Computed values

CaMg (Imma) | MS2 | mean density of states in a window of roughly ±0.4 eV centred on EF: 0.818 states/eV per atom
AlBN2 (P-6m2), at 1 GPa | PBE+D3(BJ) | mean high-frequency relative permittivity: 4.675
Sn2GeSeTe2 (P3m1), +1.5% shear strain between [1-100] and [0001] | MACE-MPA-0 (machine-learned potential) | ΔE vs. the undeformed cell: 0.294 meV atom⁻¹ | τ: 0.215 GPa
HfNb2N3 (P4/mmm), at 6 GPa | DFT (PBEsol) | mean density of states in a window of roughly ±0.4 eV centred on EF: 0.425 states/eV per atom